Relaxed structures from a DFT study of Hf on Al's site next to a vacancy of N in AlN (P63mc)

They can include metastable forms and reference structures, such as a clean host or a free molecule. Learned potentials proposed many of the starting structures, and made any amorphous part.

A periodic cell (Al79HfN79, charge -2), relaxed in HSE06:
159
Lattice="-12.4285 0 0 6.2142 -5.3817 9.9579 -1.5536 13.4542 0" pbc="T T T"
Al -12.442 1.784 0.009
Al -9.323 1.787 0.005
Al -6.218 1.796 0.01
Al -7.76 4.481 0.006
Al -1.562 4.473 0.009
Al -6.204 7.176 0.01
Al -3.101 7.175 0.004
Al -10.87 9.872 0.004
Al -7.758 9.877 0.012
Al -4.658 9.872 0.006
Al -1.551 9.868 0.004
Al -12.429 12.557 0.005
Al -3.113 12.556 0.006
N -10.881 -0.901 1.906
N -7.771 -0.923 1.883
N -4.651 -0.907 1.858
N -1.56 -0.897 1.903
N -9.344 1.785 1.896
N -6.273 1.825 1.892
N -3.097 1.792 1.857
N -0.013 1.785 1.907
N -10.874 4.478 1.884
N -7.77 4.496 1.898
N -4.639 4.499 1.881
N -1.558 4.482 1.902
N -9.319 7.179 1.881
N -6.204 7.18 1.909
N -3.101 7.186 1.903
N 0.004 7.175 1.876
N -10.877 9.866 1.902
N -7.76 9.871 1.904
N -4.659 9.872 1.905
N -1.556 9.872 1.904
Al -10.892 0.896 2.498
Al -7.791 0.864 2.469
Al -1.585 0.905 2.504
Al -9.318 3.583 2.475
Al -6.194 3.62 2.469
Al -3.116 3.56 2.523
Al -0.003 3.587 2.48
Al -10.871 6.275 2.46
Al -7.769 6.286 2.48
Al -4.649 6.28 2.498
Al -1.547 6.277 2.48
Al -9.317 8.97 2.48
Al -6.214 8.977 2.497
Al -3.111 8.978 2.496
Al -0.002 8.964 2.476
Al -10.877 11.656 2.498
Al -7.749 11.684 2.525
Al -4.682 11.678 2.505
Al -1.567 11.668 2.499
Al -4.675 0.905 2.595
N -7.91 0.805 4.344
N -6.195 3.749 4.346
N -6.264 -1.901 4.402
N -9.356 -1.819 4.394
N -3.155 -1.766 4.4
N -0.032 -1.777 4.397
N -1.613 0.92 4.399
N 1.506 0.9 4.394
N -9.314 3.584 4.384
N 0.015 3.594 4.385
N -3.032 3.679 4.401
N -7.776 6.299 4.385
N -4.637 6.31 4.395
N -1.533 6.314 4.383
N 1.552 6.271 4.374
N -9.344 8.941 4.383
N -6.213 8.957 4.396
N -3.117 8.993 4.392
N -0.012 8.975 4.38
Hf -6.024 1.681 4.816
Al -7.768 -0.946 4.972
Al -1.61 -0.867 4.987
Al 1.534 -0.894 4.976
Al -4.763 -0.775 5.001
Al -9.357 1.782 4.975
Al -3.27 1.818 5
Al -0.052 1.799 4.98
Al -7.767 4.507 4.973
Al -4.609 4.501 4.974
Al -1.515 4.519 4.985
Al 1.562 4.478 4.969
Al -9.331 7.166 4.97
Al -6.204 7.17 4.976
Al -3.093 7.197 4.975
Al 0.011 7.187 4.968
Al -7.782 9.82 4.989
Al -4.683 9.897 4.983
Al -1.564 9.882 4.973
Al 1.545 9.855 4.971
N -6.227 -3.625 6.89
N -3.1 -3.607 6.883
N 0 -3.585 6.873
N 3.105 -3.596 6.872
N -7.77 -0.912 6.883
N -1.557 -0.897 6.892
N 1.551 -0.898 6.877
N 0.015 1.796 6.882
N 3.103 1.79 6.878
N -7.766 4.494 6.878
N -4.645 4.493 6.889
N -1.522 4.51 6.887
N 1.563 4.48 6.873
N -9.323 7.164 6.871
N -6.211 7.17 6.881
N -3.095 7.178 6.877
N 0.013 7.183 6.87
N -4.661 -0.996 6.967
N -6.243 1.81 6.976
N -3.023 1.84 6.968
Al -4.633 0.88 7.306
Al -6.219 -1.825 7.484
Al -3.105 -1.815 7.488
Al -0.004 -1.79 7.466
Al 3.106 -1.798 7.459
Al -7.771 0.887 7.477
Al -1.535 0.905 7.488
Al 1.556 0.897 7.466
Al -6.206 3.595 7.477
Al -3.078 3.604 7.484
Al 0.007 3.586 7.471
Al 3.117 3.583 7.464
Al -7.767 6.28 7.468
Al -4.653 6.28 7.466
Al -1.54 6.289 7.466
Al 1.557 6.272 7.461
Al -6.215 8.966 7.472
Al -3.104 8.967 7.467
Al -0.002 8.973 7.463
Al 3.099 8.953 7.467
N -4.645 0.887 9.335
N -4.666 -4.489 9.373
N -1.554 -4.492 9.365
N 1.545 -4.482 9.353
N 4.655 -4.499 9.358
N -6.232 -1.813 9.388
N -3.086 -1.81 9.389
N 0.009 -1.793 9.364
N 3.105 -1.799 9.352
N -1.527 0.889 9.39
N 1.561 0.901 9.367
N 4.651 0.886 9.38
N -6.212 3.603 9.38
N -3.098 3.612 9.388
N 0.008 3.589 9.374
N 3.111 3.59 9.369
N -7.77 6.281 9.371
N -4.662 6.284 9.367
N -1.547 6.283 9.357
N 1.559 6.275 9.353
Al -4.658 -0.895 9.918
Al -6.193 1.78 9.908
Al -3.108 1.789 9.916
Al 3.102 -3.592 9.951
Al 1.565 -0.897 9.95
Al -3.1 7.167 9.954
Al 0.005 7.181 9.953

A periodic cell (Al79HfN79, net moment 2 μB), relaxed in HSE06:
159
Lattice="-12.4285 0 0 6.2142 -5.3817 9.9579 -1.5536 13.4542 0" pbc="T T T"
Al -12.467 1.837 -0.001
Al -3.129 1.811 0.004
Al -7.76 4.491 0
Al -4.665 4.494 0
Al -1.568 4.497 0.001
Al -12.424 7.152 0.006
Al -9.309 7.159 0.001
Al -6.206 7.182 0.001
Al -3.102 7.186 0.003
Al -7.753 9.862 0
Al -4.642 9.877 0.006
Al -1.522 9.884 0.01
Al -6.193 12.561 0.001
Al -3.071 12.575 0.011
N -7.769 -0.901 1.895
N -4.665 -0.896 1.9
N -1.583 -0.883 1.932
N -9.325 1.794 1.895
N -6.22 1.791 1.896
N -3.118 1.802 1.904
N -0.007 1.798 1.9
N -10.875 4.479 1.897
N -7.767 4.485 1.902
N -4.665 4.486 1.902
N -1.558 4.485 1.902
N -9.317 7.168 1.903
N -6.212 7.177 1.904
N -3.11 7.17 1.904
N 0.005 7.163 1.904
N -1.555 9.832 1.931
N -10.873 9.857 1.898
N -7.765 9.865 1.902
N -4.66 9.867 1.908
N -10.878 -0.899 1.951
Al -10.88 0.908 2.5
Al -7.773 0.894 2.486
Al -4.665 0.897 2.491
Al -1.565 0.906 2.498
Al -9.322 3.588 2.487
Al -6.216 3.584 2.485
Al -3.111 3.591 2.491
Al -0.003 3.592 2.492
Al -10.872 6.271 2.489
Al -7.762 6.278 2.493
Al -4.662 6.277 2.493
Al -1.553 6.277 2.492
Al -9.318 8.964 2.487
Al -6.213 8.969 2.493
Al -3.112 8.959 2.498
Al 0.004 8.955 2.498
Al -1.578 11.646 2.472
Al -10.867 11.65 2.499
Al -7.768 11.66 2.487
Al -4.673 11.663 2.499
N -9.32 -1.798 4.393
N -6.218 -1.789 4.385
N -3.115 -1.793 4.397
N -0.009 -1.8 4.388
N -7.773 0.897 4.386
N -4.664 0.897 4.391
N -1.554 0.903 4.396
N 1.551 0.902 4.395
N -9.323 3.587 4.384
N -6.216 3.583 4.383
N -3.105 3.587 4.389
N 0.001 3.59 4.391
N -7.76 6.28 4.397
N -4.66 6.275 4.399
N -1.549 6.276 4.391
N 1.556 6.274 4.386
N -9.323 8.968 4.383
N -6.217 8.97 4.399
N -3.112 8.965 4.396
N 0.004 8.964 4.397
Al -7.772 -0.895 4.98
Al -4.666 -0.896 4.981
Al -1.555 -0.896 4.973
Al 1.546 -0.9 4.967
Al -9.322 1.795 4.981
Al -6.218 1.792 4.979
Al -3.109 1.793 4.98
Al -0.002 1.797 4.984
Al -7.768 4.48 4.969
Al -4.661 4.473 4.97
Al -1.552 4.483 4.98
Al 1.555 4.483 4.98
Al -9.322 7.175 4.969
Al -6.209 7.178 4.987
Al -3.1 7.174 4.975
Al 0.005 7.172 4.981
Al -7.777 9.872 4.969
Al -4.658 9.87 4.976
Al -1.553 9.864 4.974
Al 1.554 9.863 4.983
N -6.23 -3.574 6.863
N -3.097 -3.576 6.872
N 0.002 -3.589 6.878
N 3.107 -3.587 6.88
N -7.774 -0.891 6.878
N -4.664 -0.897 6.881
N -1.551 -0.894 6.876
N 1.551 -0.895 6.873
N -6.216 1.792 6.877
N -3.105 1.787 6.879
N 0.003 1.797 6.883
N 3.107 1.797 6.881
N -7.77 4.476 6.864
N -4.655 4.462 6.865
N -1.549 4.482 6.882
N 1.558 4.486 6.88
N -9.326 7.176 6.864
N -6.185 7.19 6.913
N -3.087 7.175 6.871
N 0.009 7.173 6.881
Al -4.619 6.247 7.429
Al -6.221 9.019 7.429
Al -6.223 -1.783 7.467
Al -3.103 -1.784 7.465
Al 0.001 -1.794 7.463
Al 3.103 -1.792 7.466
Al -7.769 0.901 7.47
Al -4.661 0.898 7.469
Al -1.548 0.897 7.467
Al 1.555 0.897 7.467
Al -6.215 3.587 7.474
Al -3.098 3.576 7.468
Al 0.008 3.589 7.472
Al 3.11 3.589 7.471
Al -7.779 6.27 7.462
Al -1.539 6.276 7.469
Al 1.561 6.279 7.47
Al -3.105 8.969 7.461
Al 0.002 8.97 7.466
Al 3.107 8.968 7.475
N -4.68 -4.359 9.324
N -4.556 6.2 9.324
N -1.56 -4.49 9.365
N 1.547 -4.483 9.368
N 4.63 -4.445 9.371
N -6.23 -1.763 9.366
N -3.096 -1.777 9.367
N 0.001 -1.794 9.367
N 3.096 -1.781 9.368
N -4.651 0.89 9.37
N -1.539 0.897 9.369
N 1.558 0.906 9.369
N 4.656 0.902 9.37
N -6.193 3.545 9.37
N -3.079 3.561 9.369
N 0.019 3.594 9.373
N 3.126 3.604 9.372
N -1.523 6.275 9.369
N 1.583 6.287 9.37
Hf -6.379 7.079 9.8
Al -3.096 -3.562 9.955
Al -0.004 -3.588 9.953
Al -4.66 -0.898 9.955
Al -4.636 4.43 9.955
Al -3.072 7.169 9.955

A periodic cell (Al79HfN79, charge +1, net moment 1 μB), relaxed in HSE06:
159
Lattice="-12.4285 0 0 6.2142 -5.3817 9.9579 -1.5536 13.4542 0" pbc="T T T"
Al -12.43 1.802 0.008
Al -9.328 1.795 0
Al -3.099 1.794 0.005
Al -10.882 4.472 0.008
Al -7.766 4.476 -0.001
Al -4.655 4.468 0.006
Al -1.554 4.48 0.009
Al -9.34 7.134 0.004
Al -6.194 7.134 0.003
Al -12.437 7.166 0.005
Al -3.1 7.166 0.004
Al -1.554 9.867 0.001
Al -12.458 12.571 0.005
Al -3.078 12.57 0.006
N -10.877 -0.894 1.903
N -7.764 -0.904 1.877
N -4.664 -0.904 1.877
N -1.551 -0.894 1.903
N -9.32 1.791 1.897
N -6.215 1.789 1.895
N -3.106 1.794 1.906
N 0 1.798 1.911
N -10.877 4.481 1.911
N -7.767 4.484 1.898
N -4.658 4.479 1.909
N -1.554 4.484 1.914
N -9.322 7.176 1.899
N -6.213 7.176 1.899
N -3.105 7.174 1.909
N -0.002 7.174 1.91
N -10.878 9.866 1.893
N -7.767 9.879 1.938
N -4.657 9.866 1.894
N -1.553 9.87 1.902
Al -10.875 0.899 2.493
Al -7.769 0.901 2.484
Al -4.661 0.901 2.483
Al -1.552 0.898 2.494
Al -9.319 3.585 2.488
Al -6.216 3.584 2.487
Al -3.104 3.588 2.503
Al -0.003 3.589 2.505
Al -10.878 6.275 2.492
Al -7.767 6.275 2.49
Al -4.658 6.274 2.491
Al -1.554 6.275 2.501
Al -9.348 8.958 2.508
Al -6.188 8.958 2.508
Al -3.101 8.969 2.491
Al -0.006 8.97 2.491
Al -10.882 11.66 2.488
Al -7.768 11.7 2.526
Al -4.654 11.66 2.489
Al -1.553 11.662 2.496
N -9.318 -1.791 4.385
N -6.215 -1.785 4.4
N -3.11 -1.79 4.386
N 0 -1.791 4.393
N -7.768 0.894 4.383
N -4.662 0.894 4.382
N -1.554 0.896 4.392
N 1.555 0.898 4.391
N -9.319 3.586 4.386
N -6.216 3.584 4.385
N -3.101 3.593 4.417
N -0.007 3.595 4.42
N -7.768 6.28 4.386
N -4.663 6.283 4.39
N -1.554 6.28 4.417
N 1.556 6.283 4.391
N -9.323 8.973 4.392
N -6.213 8.974 4.392
N -3.108 8.976 4.391
N 0.002 8.976 4.391
Al -7.773 -0.892 4.99
Al -4.657 -0.893 4.989
Al -1.553 -0.897 4.98
Al 1.555 -0.896 4.979
Al -9.319 1.793 4.978
Al -6.216 1.791 4.976
Al -3.109 1.786 4.975
Al 0.001 1.786 4.977
Al -7.768 4.485 4.975
Al -4.672 4.488 4.971
Al -1.554 4.493 5.006
Al 1.565 4.489 4.972
Al -9.317 7.178 4.98
Al -6.219 7.178 4.979
Al -3.117 7.185 4.97
Al 0.009 7.185 4.97
Al -7.768 9.87 4.983
Al -4.661 9.873 4.983
Al -1.553 9.872 4.979
Al 1.554 9.873 4.983
N -6.215 -3.583 6.878
N -3.112 -3.581 6.88
N 0.001 -3.586 6.88
N 3.113 -3.582 6.88
N -7.768 -0.896 6.884
N -4.662 -0.898 6.883
N -1.554 -0.899 6.882
N 1.557 -0.901 6.879
N -6.215 1.792 6.878
N -3.11 1.784 6.874
N 0.003 1.784 6.876
N 3.109 1.792 6.879
N -7.767 4.489 6.874
N -4.677 4.492 6.868
N 1.571 4.492 6.869
N -9.315 7.184 6.874
N -6.22 7.184 6.873
N -3.12 7.192 6.881
N 0.013 7.192 6.881
N -1.554 4.504 6.986
Al -3.156 3.569 7.435
Al 0.049 3.569 7.436
Al -1.553 6.346 7.426
Al -6.216 -1.793 7.474
Al -3.109 -1.79 7.472
Al 0.002 -1.791 7.469
Al 3.11 -1.791 7.474
Al -7.767 0.895 7.474
Al -4.668 0.89 7.472
Al -1.554 0.893 7.466
Al 1.561 0.888 7.469
Al -6.226 3.584 7.465
Al 3.119 3.584 7.465
Al -7.768 6.281 7.466
Al -4.68 6.281 7.461
Al 1.573 6.281 7.461
Al -6.219 8.975 7.469
Al -3.114 8.989 7.462
Al 0.008 8.989 7.463
Al 3.111 8.974 7.47
N -3.203 3.534 9.332
N 0.096 3.534 9.333
N -4.667 -4.478 9.37
N -1.556 -4.494 9.361
N 1.557 -4.494 9.363
N 4.665 -4.48 9.372
N -6.218 -1.795 9.374
N -3.108 -1.796 9.372
N 0.001 -1.804 9.37
N 3.11 -1.802 9.374
N -4.674 0.878 9.373
N -1.553 0.896 9.37
N 1.566 0.875 9.372
N 4.66 0.887 9.374
N -6.236 3.575 9.366
N 3.129 3.575 9.366
N -7.768 6.277 9.367
N -4.725 6.277 9.356
N 1.617 6.277 9.357
Hf -1.555 4.634 9.861
Al -3.175 7.17 9.925
Al 0.068 7.171 9.925
Al 0 -3.598 9.957
Al -4.717 4.488 9.953
Al 1.61 4.487 9.953

A periodic cell (Al79HfN79, charge +3, net moment 1 μB), relaxed in HSE06:
159
Lattice="-12.4285 0 0 6.2142 -5.3817 9.9579 -1.5536 13.4542 0" pbc="T T T"
Al -12.429 1.792 0.008
Al -9.347 1.835 0.001
Al -6.215 1.823 0.01
Al -3.08 1.832 0.006
Al -10.885 4.477 0.01
Al -7.768 4.483 0.001
Al -4.656 4.479 0.007
Al -1.548 4.49 0.028
Al -9.335 7.12 0.007
Al -6.202 7.121 0.006
Al -12.438 7.165 0.023
Al -3.097 7.162 0.021
Al -10.932 9.855 0.013
Al -4.604 9.853 0.012
Al -1.554 9.86 0.003
Al -12.458 12.562 0
Al -3.077 12.56 0.001
Al -9.53 12.721 0.078
Al -6.009 12.717 0.076
N -10.867 -0.903 1.89
N -7.764 -0.895 1.897
N -4.665 -0.895 1.897
N -1.56 -0.903 1.892
N -9.316 1.789 1.894
N -6.216 1.793 1.9
N -3.111 1.789 1.903
N 0.001 1.785 1.907
N -10.873 4.478 1.91
N -7.768 4.487 1.899
N -4.662 4.479 1.909
N -9.318 7.181 1.894
N -6.218 7.181 1.894
N -3.099 7.171 1.944
N -0.007 7.172 1.945
N -10.87 9.868 1.894
N -7.768 9.886 1.872
N -4.665 9.868 1.893
N -1.553 9.872 1.898
N -1.553 4.489 1.953
Al -10.87 0.894 2.492
Al -7.766 0.928 2.519
Al -4.668 0.926 2.516
Al -1.552 0.893 2.493
Al -9.316 3.586 2.493
Al -6.22 3.592 2.493
Al -3.116 3.582 2.497
Al 0.011 3.574 2.495
Al -10.864 6.268 2.484
Al -7.768 6.273 2.493
Al -4.671 6.27 2.484
Al -1.553 6.275 2.531
Al -9.342 8.955 2.504
Al -6.194 8.956 2.504
Al -3.101 8.98 2.487
Al -0.005 8.981 2.488
Al -10.891 11.651 2.514
Al -7.769 11.691 2.529
Al -4.644 11.651 2.512
Al -1.552 11.664 2.493
N -9.313 -1.787 4.393
N -6.217 -1.792 4.393
N -3.115 -1.785 4.392
N 0.002 -1.786 4.387
N -7.766 0.893 4.398
N -4.671 0.89 4.396
N -1.556 0.892 4.389
N 1.564 0.889 4.387
N -9.315 3.578 4.389
N -6.22 3.58 4.39
N -3.119 3.572 4.41
N 0.012 3.572 4.41
N -7.768 6.276 4.389
N -4.686 6.274 4.38
N 1.579 6.274 4.381
N -9.317 8.974 4.388
N -6.22 8.974 4.387
N -3.115 8.999 4.38
N 0.009 8.999 4.381
N -1.554 6.277 4.567
Al -1.553 4.402 4.941
Al -3.192 7.227 4.921
Al 0.086 7.227 4.921
Al -7.768 -0.891 5.003
Al -4.665 -0.896 5
Al -1.552 -0.899 4.984
Al 1.557 -0.897 4.987
Al -9.32 1.789 4.989
Al -6.219 1.793 4.995
Al -3.114 1.764 4.978
Al 0.01 1.762 4.971
Al -7.769 4.479 4.978
Al -4.683 4.481 4.969
Al 1.576 4.479 4.967
Al -9.304 7.177 4.981
Al -6.232 7.178 4.981
Al -7.769 9.87 4.995
Al -4.674 9.884 4.986
Al -1.553 9.884 4.974
Al 1.567 9.884 4.989
Al -1.553 6.319 6.808
N -3.142 7.204 6.849
N 0.036 7.204 6.849
N -6.215 -3.587 6.888
N -3.113 -3.582 6.88
N 0.001 -3.587 6.874
N 3.114 -3.581 6.884
N -7.764 -0.896 6.893
N -4.668 -0.901 6.89
N -1.554 -0.903 6.88
N 1.559 -0.903 6.885
N -6.216 1.791 6.891
N -3.112 1.773 6.877
N 0.005 1.772 6.873
N 3.11 1.789 6.889
N -7.768 4.484 6.88
N -4.674 4.488 6.873
N 1.567 4.487 6.872
N -9.32 7.177 6.882
N -6.216 7.178 6.882
N -1.554 4.48 6.967
Al -3.163 3.549 7.409
Al 0.055 3.547 7.407
Al -4.672 6.277 7.443
Al 1.565 6.275 7.442
Al -3.111 8.996 7.448
Al 0.004 8.996 7.449
Al -6.219 -1.795 7.487
Al -3.112 -1.788 7.469
Al 0.002 -1.788 7.468
Al 3.114 -1.786 7.478
Al -7.767 0.893 7.486
Al -4.675 0.884 7.48
Al -1.553 0.882 7.463
Al 1.567 0.883 7.475
Al -6.229 3.579 7.468
Al 3.122 3.577 7.466
Al -7.768 6.274 7.457
Al -6.217 8.974 7.468
Al 3.11 8.972 7.47
N -3.17 3.548 9.335
N 0.062 3.548 9.334
N -4.656 -4.489 9.372
N -1.555 -4.451 9.352
N 1.555 -4.451 9.355
N 4.655 -4.492 9.375
N -6.222 -1.8 9.389
N -3.112 -1.779 9.369
N 0.001 -1.787 9.369
N 3.117 -1.781 9.383
N -4.676 0.888 9.384
N -1.554 0.899 9.365
N 1.567 0.888 9.381
N 4.662 0.893 9.392
N -6.226 3.577 9.375
N 3.12 3.575 9.374
N -7.768 6.267 9.361
N -4.639 6.265 9.357
N 1.532 6.264 9.357
Hf -1.554 4.616 9.799

A periodic cell (Al79HfN79, charge +2), relaxed in HSE06:
159
Lattice="-12.4285 0 0 6.2142 -5.3817 9.9579 -1.5536 13.4542 0" pbc="T T T"
Al -12.429 1.791 0.008
Al -9.335 1.813 0.002
Al -6.214 1.819 0.003
Al -3.091 1.812 0.008
Al -10.886 4.471 0.01
Al -7.769 4.48 0.001
Al -4.651 4.475 0.007
Al -1.55 4.482 0.013
Al -9.342 7.116 0.009
Al -6.194 7.116 0.007
Al -12.437 7.164 0.01
Al -3.098 7.164 0.008
Al -10.935 9.858 0.01
Al -4.601 9.857 0.01
Al -1.553 9.862 0.003
Al -12.439 12.563 0.001
Al -9.389 12.644 0.009
Al -6.147 12.642 0.009
Al -3.096 12.561 0.001
N -10.869 -0.901 1.894
N -7.758 -0.9 1.881
N -4.669 -0.9 1.882
N -1.558 -0.902 1.894
N -9.318 1.79 1.897
N -6.215 1.794 1.896
N -3.108 1.793 1.907
N 0.001 1.79 1.909
N -10.877 4.479 1.912
N -7.768 4.485 1.899
N -4.657 4.48 1.911
N -1.553 4.483 1.923
N -9.321 7.175 1.899
N -6.214 7.175 1.898
N -3.104 7.174 1.915
N -0.002 7.174 1.916
N -10.873 9.864 1.895
N -7.767 9.875 1.904
N -4.662 9.864 1.896
N -1.553 9.868 1.9
Al -10.872 0.895 2.49
Al -7.767 0.913 2.498
Al -4.664 0.912 2.497
Al -1.552 0.893 2.491
Al -9.319 3.585 2.491
Al -6.216 3.589 2.491
Al -3.105 3.587 2.503
Al 0 3.582 2.502
Al -10.876 6.271 2.493
Al -7.768 6.272 2.495
Al -4.659 6.272 2.492
Al -1.553 6.274 2.505
Al -9.346 8.952 2.511
Al -6.189 8.952 2.511
Al -3.1 8.97 2.493
Al -0.006 8.97 2.493
Al -10.881 11.658 2.494
Al -7.768 11.693 2.525
Al -4.654 11.658 2.494
Al -1.552 11.662 2.49
N -9.314 -1.791 4.384
N -6.215 -1.792 4.394
N -3.113 -1.791 4.385
N 0.001 -1.789 4.386
N -7.766 0.892 4.388
N -4.665 0.892 4.387
N -1.555 0.892 4.388
N 1.558 0.894 4.387
N -9.318 3.583 4.389
N -6.216 3.583 4.389
N -3.104 3.588 4.42
N -0.004 3.588 4.421
N -7.767 6.279 4.392
N -4.667 6.281 4.392
N -1.553 6.279 4.437
N 1.56 6.28 4.392
N -9.319 8.97 4.393
N -6.216 8.971 4.392
N -3.11 8.98 4.39
N 0.004 8.98 4.39
Al -7.77 -0.893 4.993
Al -4.66 -0.896 4.991
Al -1.553 -0.9 4.978
Al 1.557 -0.897 4.978
Al -9.32 1.79 4.98
Al -6.217 1.791 4.982
Al -3.108 1.777 4.972
Al 0.003 1.776 4.97
Al -7.768 4.482 4.976
Al -4.674 4.485 4.97
Al -1.553 4.477 4.983
Al 1.568 4.484 4.969
Al -9.315 7.175 4.984
Al -6.22 7.175 4.984
Al -3.128 7.192 4.955
Al 0.021 7.192 4.955
Al -7.768 9.867 4.99
Al -4.665 9.875 4.982
Al -1.552 9.877 4.974
Al 1.558 9.876 4.983
N -6.215 -3.589 6.883
N -3.114 -3.581 6.878
N 0.001 -3.582 6.875
N 3.115 -3.581 6.879
N -7.765 -0.897 6.885
N -4.665 -0.902 6.883
N -1.555 -0.902 6.878
N 1.559 -0.903 6.877
N -6.214 1.791 6.882
N -3.111 1.776 6.874
N 0.003 1.776 6.873
N 3.11 1.79 6.881
N -7.767 4.486 6.876
N -4.674 4.489 6.873
N 1.567 4.488 6.873
N -9.32 7.177 6.885
N -6.214 7.178 6.884
N -3.125 7.198 6.875
N 0.019 7.198 6.875
N -1.553 4.499 6.992
Al -1.553 6.347 7.287
Al -3.16 3.553 7.415
Al 0.053 3.552 7.414
Al -6.217 -1.797 7.478
Al -3.111 -1.789 7.471
Al 0.003 -1.786 7.466
Al 3.113 -1.789 7.474
Al -7.766 0.893 7.476
Al -4.672 0.884 7.472
Al -1.554 0.885 7.463
Al 1.565 0.883 7.467
Al -6.228 3.581 7.463
Al 3.121 3.58 7.462
Al -7.767 6.276 7.464
Al -4.671 6.278 7.454
Al 1.565 6.277 7.454
Al -6.217 8.973 7.47
Al -3.112 9.002 7.453
Al 0.007 9.002 7.455
Al 3.11 8.973 7.472
N -3.187 3.535 9.336
N 0.079 3.535 9.335
N -4.658 -4.488 9.371
N -1.551 -4.459 9.354
N 1.552 -4.459 9.358
N 4.657 -4.49 9.373
N -6.219 -1.803 9.378
N -3.11 -1.788 9.371
N 0.002 -1.785 9.368
N 3.114 -1.793 9.375
N -4.676 0.879 9.374
N -1.554 0.898 9.367
N 1.568 0.881 9.371
N 4.662 0.89 9.377
N -6.23 3.577 9.366
N 3.124 3.577 9.366
N -7.767 6.273 9.367
N -4.637 6.267 9.363
N 1.53 6.266 9.363
Hf -1.554 4.581 9.831

A periodic cell (Al79HfN79, charge +1, net moment 1 μB), relaxed in HSE06:
159
Lattice="-12.4285 0 0 6.2142 -5.3817 9.9579 -1.5536 13.4542 0" pbc="T T T"
Al -9.296 1.829 0.004
Al -6.215 1.799 0
Al -3.138 1.826 0.003
Al -10.868 4.484 0
Al -7.757 4.494 0.007
Al -4.667 4.498 0.006
Al -1.565 4.496 -0.001
Al -12.414 7.136 0.002
Al -9.306 7.159 0.005
Al -6.207 7.182 0.007
Al -3.106 7.172 0.002
Al -7.75 9.862 0.002
Al -4.648 9.873 0.002
Al -9.274 12.558 0.002
N -10.883 -0.903 1.935
N -7.766 -0.899 1.897
N -4.656 -0.894 1.895
N -1.546 -0.893 1.88
N -9.322 1.792 1.899
N -6.216 1.793 1.899
N -3.111 1.799 1.9
N -0.001 1.798 1.891
N -10.874 4.481 1.901
N -7.766 4.487 1.91
N -4.662 4.491 1.91
N -1.556 4.486 1.899
N -9.315 7.169 1.909
N -6.212 7.178 1.912
N -3.107 7.176 1.904
N 0.003 7.17 1.9
N -10.868 9.862 1.891
N -7.76 9.865 1.906
N -4.657 9.869 1.902
N -1.545 9.876 1.87
Al -10.879 0.927 2.508
Al -7.766 0.897 2.491
Al -4.661 0.899 2.49
Al -1.557 0.907 2.487
Al -9.321 3.591 2.492
Al -6.213 3.586 2.491
Al -3.107 3.592 2.491
Al -0.003 3.595 2.49
Al -10.872 6.274 2.49
Al -7.762 6.278 2.501
Al -4.662 6.282 2.502
Al -1.553 6.277 2.489
Al -9.313 8.963 2.489
Al -6.209 8.967 2.5
Al -3.106 8.969 2.48
Al 0.008 8.963 2.482
Al -10.849 11.643 2.506
Al -1.586 11.643 2.523
Al -7.76 11.661 2.489
Al -4.663 11.663 2.483
N -9.321 -1.794 4.39
N -6.213 -1.79 4.385
N -3.103 -1.791 4.381
N -0.005 -1.797 4.397
N -7.771 0.895 4.387
N -4.659 0.895 4.387
N -1.551 0.895 4.384
N 1.55 0.899 4.392
N -9.324 3.584 4.39
N -6.214 3.582 4.391
N -3.104 3.586 4.389
N -0.001 3.587 4.388
N -7.765 6.278 4.418
N -4.668 6.282 4.417
N -1.553 6.277 4.388
N 1.552 6.276 4.39
N -9.325 8.97 4.389
N -6.213 8.962 4.414
N -3.101 8.973 4.379
N -0.003 8.971 4.38
Al -7.767 -0.895 4.98
Al -4.658 -0.897 4.976
Al -1.557 -0.892 4.986
Al 1.552 -0.896 4.981
Al -9.321 1.791 4.981
Al -6.213 1.785 4.975
Al -3.106 1.791 4.976
Al -0.004 1.796 4.984
Al -7.769 4.47 4.969
Al -4.658 4.472 4.972
Al -1.553 4.484 4.978
Al 1.551 4.482 4.977
Al -9.331 7.178 4.97
Al -6.219 7.173 5.004
Al -3.099 7.18 4.971
Al -0.002 7.176 4.973
Al -7.775 9.874 4.97
Al -4.651 9.873 4.97
Al -1.552 9.863 4.986
Al 1.548 9.866 4.978
N -6.228 -3.576 6.867
N -3.098 -3.583 6.869
N -0.002 -3.587 6.881
N 3.098 -3.583 6.872
N -7.773 -0.896 6.876
N -4.657 -0.902 6.876
N -1.55 -0.895 6.88
N 1.549 -0.896 6.877
N -6.212 1.78 6.873
N -3.101 1.785 6.876
N 0.001 1.795 6.881
N 3.105 1.787 6.879
N -7.772 4.461 6.879
N -4.654 4.464 6.87
N -1.55 4.484 6.879
N 1.554 4.484 6.878
N -9.335 7.179 6.882
N -3.099 7.179 6.87
N -0.001 7.179 6.874
N -6.229 7.166 6.985
Al -7.82 6.24 7.425
Al -4.618 6.244 7.435
Al -6.221 9.022 7.432
Al -6.219 -1.78 7.464
Al -3.101 -1.786 7.468
Al 0 -1.792 7.472
Al 3.101 -1.788 7.467
Al -7.768 0.895 7.467
Al -4.654 0.891 7.466
Al -1.548 0.896 7.473
Al 1.55 0.895 7.471
Al -6.201 3.566 7.459
Al -3.093 3.573 7.466
Al 0.002 3.586 7.47
Al 3.095 3.572 7.461
Al -1.546 6.276 7.464
Al 1.539 6.275 7.46
Al -3.105 8.97 7.466
Al -0.003 8.972 7.467
Al 3.096 8.987 7.46
N -4.664 -4.373 9.33
N -4.563 6.218 9.332
N -1.556 -4.488 9.368
N 1.548 -4.481 9.367
N 4.625 -4.42 9.355
N -6.222 -1.763 9.363
N -3.093 -1.778 9.369
N 0.001 -1.791 9.373
N 3.094 -1.773 9.368
N -4.643 0.885 9.368
N -1.538 0.898 9.373
N 1.554 0.905 9.371
N 4.658 0.901 9.368
N -6.173 3.528 9.356
N -3.076 3.564 9.368
N 0.018 3.593 9.371
N 3.119 3.593 9.362
N -1.527 6.275 9.366
N 1.572 6.287 9.361
Al 4.705 4.425 9.917
Hf -6.342 7.104 9.858
Al 3.083 7.245 9.928
Al -6.248 -3.537 9.952
Al -4.627 4.429 9.951
Al 0.011 7.183 9.956
